Computed values

Q: What does PBEsol give for the (110) face of tetragonal AgAl₄Ni₃ (P4/mmm) (t_film = 10.2 Å)?
A: The work function is 4.71 eV.

Task: estimate the rVV10 result for a free-standing 2D crystal of rhombohedral CaITeTl (R3m) (1 layer thick).
Answer: energy of formation -1.15 eV per atom

Q: What does r²SCAN+SOC give for the (112̄0) face of rhombohedral ClCsF₆ (R3̄) (t_film = 3.9 Å)?
A: The theoretical smallest direct gap is 3.208 eV.

Q: What does BEEF-vdW give for As on the Se site (site 8 of 8) in triclinic Pb₅Se₈Te₂Zn₅ (P1) (1 of 16 replaced) (remark: doubtful: it includes the strain energy of another functional's geometry)?
A: The substitution energy is 1.66 eV.

Q: What does optB86b-vdW give for orthorhombic NbRu₂Ta₃ (Amm2) (remark: doubtful: the average over energy may be far from the value at the Fermi level itself, and can even change the other way)?
A: The density of states within about 0.4 eV of the Fermi level is 0.834 states/eV per atom.

Q: What does PBEsol give for a neutral O-site vacancy (site 1 of 6) in triclinic CrIn₂MnO₆ (P1) (30-atom host supercell)?
A: The theoretical gap between filled and empty levels is 0.000 eV.

Task: estimate the HSE06 result for the (100) face of orthorhombic HgP₂ (Pna2₁) (t_film = 9.8 Å).
Answer: electron affinity 3.31 eV

Task: estimate the PBEsol result for the (100) face of rhodium sesquioxide(II) (t_film = 14.5 Å).
Answer: ionization potential 4.67 eV

Q: What does MACE-MPA-0 (machine-learned potential) give for tetragonal MoPt₅V₄ (P4/mmm)?
A: The volume is 14.5 Å³ per atom.

Q: What does r²SCAN+D3(BJ) give for Cu on the Zn site (site 1 of 4) in trigonal Ti₃Zn₈Zr (P3m1) (1 of 24 replaced)?
A: The density of states within about 0.4 eV of the Fermi level is 0.445 states/eV per atom, the spin polarisation near the Fermi level is -5.39 %, the net spin moment of the cell is 16.4 μB and the largest spin moment on one atom is 1.422 μB.

Q: What does HSE06 give for a neutral Ta-on-Nb antisite in TaNbO5 (C2) (28-atom cell)?
A: The theoretical widest gap near the Fermi level is 4.353 eV and the theoretical gap between filled and empty levels is 4.353 eV.

Task: estimate the HSE06 result for neutral antisite Pd on the Pt sublattice in monoclinic BaPd₈Pt₄ (C2/m) (26-atom host supercell).
Answer: density of states within about 0.4 eV of the Fermi level 0.802 states/eV per atom

Q: What does r2SCAN give for triclinic AlGa₆InSb₈ (P1)?
A: The lattice constant a is 4.378 Å, the lattice constant b is 7.580 Å and the lattice constant c is 15.17 Å.

Task: estimate the MS-B86bl result for the (100) face of tetragonal AlNi₂Ti₂ (P4/mbm) (t_film = 13.4 Å).
Answer: density of states within about 0.2 eV of the Fermi level 0.829 states/eV per atom

Q: What does HSE06 give for orthorhombic F₄NbO₈Ta₃ (Pmm2)?
A: The energy of formation is -3.11 eV per atom.

Task: estimate the HISS result for the (100) face of tetragonal As₂CaCo₄ (P4₂/mnm) (t_film = 14.4 Å).
Answer: theoretical band gap 0.00 eV